Calculated properties

When TaMn6Pd (Amm2) is calculated with r2SCAN meta-GGA, the shear modulus is 46 GPa and the modulus of elasticity is 120 GPa.